DFT results

| formula | case | functional | remark | quadrupole coupling C_Q of ⁷¹Ga [MHz] |
|---|---|---|---|---|
| InGaZnO$_{4}$ (amorphous, quench rate = 270 K/ps) | Ga atom (bonded to 5 O; to 4 O without the defect; 2.65 Å from the defect) at interstitial H (charge -1; as a hydroxyl; nearest metals Ga at 2.6 Å, Zn at 2.6 Å, Ga at 2.7 Å, Zn at 2.7 Å and In at 3.0 Å) | HSE06 on r2SCAN geometries | such values missed their lab check; a learned potential made the glass; it may ionize in a larger cell; metals trap two of the electrons, and in HSE06 such forms are almost never as stable as charge +1; includes a lasting rearrangement of the glass; the sign means little, as η is near 1 | 9.9 |